Simulation summary

| formula | space group | case | theory | result |
|---|---|---|---|---|
| wurtzite GaN | P63mc | Al on Ga's site next to interstitial N, charge 0, C1 symmetry, local vibrational mode: the 6th highest of 6, in a phonon gap | DFT-r2SCAN | inclination to the c axis of the motion of the aluminum atom in the defect 74 ° |
| CuAu-I ordered In0.5Ga0.5As | #115 | substitutional Be impurity at the Ga site neighboring a substitutional Si impurity at the In site, In and Ga in alternate (001) planes (the real alloy is mostly random), charge 0, C1 symmetry, local vibrational mode: the 6th highest of 6 | DFT-r2SCAN | inclination to the c axis of the motion of the silicon atom in the defect 87 ° |